Simulation summary

Calculations on substitutional Ir on the Nb site in wolframite-type scandium orthoniobate (space group #13) (1 in 4) with vdW-DF-C09 yield a total spin magnetic moment of the cell of 2 Bohr magnetons and a largest atomic spin magnetic moment of 1.016 Bohr magnetons. With r2SCAN meta-GGA, we obtain for substitutional Li on the Fe site (site 1 of 2) in β-iron disilicide (1 in 8) a total spin magnetic moment of the cell of 1 Bohr magnetons and a largest atomic spin magnetic moment of 0.367 Bohr magnetons. With BEEF-vdW, we obtain for substitutional vanadium on the Si site in wurtzite-stannite Cu₂HgS₄Si (1 in 4) a total spin magnetic moment of the cell of 0.999 Bohr magnetons and a largest atomic spin magnetic moment of 0.991 Bohr magnetons. With r2SCAN meta-GGA, we obtain for substitutional Re on the Nb site in ferroelectric lithium metaniobate (space group #161) (1 in 8) a total spin magnetic moment of the cell of 2 Bohr magnetons. Calculations on a neutral missing Y atom in LiS₂Y (space group #141) (32-atom cell) with r2SCAN+D3(BJ) (remark: doubtful: the moment doesn't fit the electron count, so bands are partly filled on this k-mesh) yield a total spin magnetic moment of the cell of 2.63 Bohr magnetons and a largest atomic spin magnetic moment of 0.508 Bohr magnetons. With r2SCAN+D4, we obtain for substitutional Cl on the Se site in Ag₃RbSe₂ (space group #164) (1 in 12) a total spin magnetic moment of the cell of 1 Bohr magnetons and a largest atomic spin magnetic moment of 0.154 Bohr magnetons. With vdW-DF2, we obtain for Pb substituting for In (next to 1 P and 3 S) in In5P3S3 (space group Pm) (1 in 15) (remark: doubtful: the moment doesn't fit the electron count, so bands are partly filled on this k-mesh) a total spin magnetic moment of the cell of 0.829 Bohr magnetons and a largest atomic spin magnetic moment of 0.129 Bohr magnetons. With N12, we obtain for substitutional Te on the Nb site in T-yttrium orthoniobate (10% Te) a total spin magnetic moment of the cell of 1 Bohr magnetons and a largest atomic spin magnetic moment of 0.166 Bohr magnetons. Calculations on substitutional Se on the Cl site in Cl₆CsSnY (space group #149) (5.56% Se) with DFT (PBEsol) yield a total spin magnetic moment of the cell of 1 Bohr magnetons and a largest atomic spin magnetic moment of 0.233 Bohr magnetons. With HSE06 hybrid DFT, we obtain for substitutional Ag on the Ti site in tetragonal strontium titanium trioxide (1 in 8) (remark: doubtful) a total spin magnetic moment of the cell of 0.500 Bohr magnetons and a largest atomic spin magnetic moment of 0.214 Bohr magnetons. With DFT-LDA, we obtain for substitutional vanadium on the Sn site in a sheet of Hf₂Se₆Sn (1 in 4) a total spin magnetic moment of the cell of 1.026 Bohr magnetons and a largest atomic spin magnetic moment of 1.118 Bohr magnetons. Calculations on substitutional Gd on the Nb site in B-diniobium pentoxide (1 in 8) with DFT (PBEsol) yield a total spin magnetic moment of the cell of 5 Bohr magnetons and a largest atomic spin magnetic moment of 6.653 Bohr magnetons. Calculations on a neutral native P interstitial in Al₃As₄Ga₄P₃ (space group #160) (42-atom cell) with r2SCAN+rVV10 (remark: doubtful) yield a total spin magnetic moment of the cell of 0.333 Bohr magnetons and a largest atomic spin magnetic moment of 0.048 Bohr magnetons. With r2SCAN meta-GGA, we obtain for substitutional Se on the As site in AsKLi₂ (space group #166) (1 in 16) (remark: doubtful) a total spin magnetic moment of the cell of 0.000 Bohr magnetons and a largest atomic spin magnetic moment of 0.000 Bohr magnetons. With DFT (PBEsol), we obtain for a neutral native Cl interstitial in ClF₃Sn₂ (space group #198) (24-atom cell) a total spin magnetic moment of the cell of 1 Bohr magnetons and a largest atomic spin magnetic moment of 0.212 Bohr magnetons. With optB88-vdW, we obtain for a neutral missing Zn atom in AgRbS₂Zn (space group #67) (40-atom cell) (remark: doubtful: the moment doesn't fit the electron count, so bands are partly filled on this k-mesh) a total spin magnetic moment of the cell of 0.829 Bohr magnetons and a largest atomic spin magnetic moment of 0.130 Bohr magnetons. Calculations on substitutional Cl on the O site (next to 1 Ni and 2 W) in nickel tungsten oxide (space group #13) (1 in 16) with r2SCAN meta-GGA (remark: not the ground state) yield a total spin magnetic moment of the cell of 7 Bohr magnetons and a largest atomic spin magnetic moment of 1.616 Bohr magnetons. Calculations on a neutral missing P atom in BFKO₄P (space group #9) (48-atom cell) with r2SCAN+D4 yield a total spin magnetic moment of the cell of 1 Bohr magnetons and a largest atomic spin magnetic moment of 0.639 Bohr magnetons. Calculations on a neutral missing Cu atom in a sheet of copper trifluoride (32-atom cell) with r2SCAN+D3(BJ)-ATM yield a total spin magnetic moment of the cell of 11 Bohr magnetons and a largest atomic spin magnetic moment of 1.203 Bohr magnetons. Calculations on Sb substituting for Pb in HPb2PF10 (space group P-1) (1 in 4) with MS0 yield a total spin magnetic moment of the cell of 0.999 Bohr magnetons. With DFT-LDA, we obtain for a neutral missing P atom (site 1 of 2) in NaP₂S₆Y (space group #2) (40-atom cell) a total spin magnetic moment of the cell of 1 Bohr magnetons and a largest atomic spin magnetic moment of 0.308 Bohr magnetons. Calculations on a neutral Br vacancy in a sheet of RhPoBr (36-atom cell) with DFT (PBEsol) (remark: doubtful: the moment doesn't fit the electron count, so bands are partly filled on this k-mesh) yield a total spin magnetic moment of the cell of 0.502 Bohr magnetons and a largest atomic spin magnetic moment of 0.043 Bohr magnetons. With DFT (PBEsol), we obtain for substitutional Ti on the In site (site 8 of 8) in As₆In₈PSb (space group #8) (1 in 16) a total spin magnetic moment of the cell of 0.926 Bohr magnetons and a largest atomic spin magnetic moment of 0.604 Bohr magnetons. Calculations on substitutional Mn on the Cu site in stannite-type copper cadmium tin selenide (25% Mn) with PBEsol+SOC (remark: doubtful: the moment doesn't fit the electron count, so bands are partly filled on this k-mesh) yield a total spin magnetic moment of the cell of 4.39 Bohr magnetons, a largest atomic spin magnetic moment of 4.080 Bohr magnetons and a largest single-atom μ_orb (magnitude) of 0.026 Bohr magnetons. With r2SCAN meta-GGA, we obtain for a neutral Al vacancy (site 1 of 6) in Al6P3As2Sb (space group Cm) (36-atom cell) a total spin magnetic moment of the cell of 1 Bohr magnetons and a largest atomic spin magnetic moment of 0.144 Bohr magnetons. With r2SCAN meta-GGA, we obtain for a neutral missing Zn atom (site 1 of 2) in HgMg₂Se₅Zn₂ (space group #8) (30-atom cell) (remark: doubtful: the moment doesn't fit the electron count, so bands are partly filled on this k-mesh) a total spin magnetic moment of the cell of 1.556 Bohr magnetons and a largest atomic spin magnetic moment of 0.251 Bohr magnetons. Calculations on a neutral Mn antisite on the Po site in Ba₂MnO₆Po (space group #225) (40-atom cell) with DFT (PBEsol) (remark: not the ground state) yield a total spin magnetic moment of the cell of 15 Bohr magnetons and a largest atomic spin magnetic moment of 2.716 Bohr magnetons. With r2SCAN+rVV10, we obtain for Ti substituting for Zn in ZnTe (space group F-43m) (1 in 16) a total spin magnetic moment of the cell of 2 Bohr magnetons and a largest atomic spin magnetic moment of 1.625 Bohr magnetons. Calculations on substitutional Mn on the Ag site (5-fold site) in triclinic disilver dimolybdate (1 in 8) with DFT (PBEsol) (remark: doubtful: the moment doesn't fit the electron count, so bands are partly filled on this k-mesh) yield a total spin magnetic moment of the cell of 4.869 Bohr magnetons and a largest atomic spin magnetic moment of 3.897 Bohr magnetons. With LMBJ, we obtain for a neutral H interstitial in NaAg2AlF6 (space group R-3) (30-atom cell) a total spin magnetic moment of the cell of 1 Bohr magnetons and a largest atomic spin magnetic moment of 0.262 Bohr magnetons. Calculations on Ag substituting for Si (site 2 of 3) in orthorhombic BaSi2 (space group Pnma) (1 in 16) with vdW-DF-cx (remark: doubtful: the moment doesn't fit the electron count, so bands are partly filled on this k-mesh) yield a total spin magnetic moment of the cell of 0.501 Bohr magnetons and a largest atomic spin magnetic moment of 0.036 Bohr magnetons. Calculations on substitutional Pb on the Ga site (site 2 of 3) in Ga₃In₂N₆Sc (space group #156) (16.7% Pb) with DSH (remark: doubtful) yield a total spin magnetic moment of the cell of 0.500 Bohr magnetons and a largest atomic spin magnetic moment of 0.186 Bohr magnetons.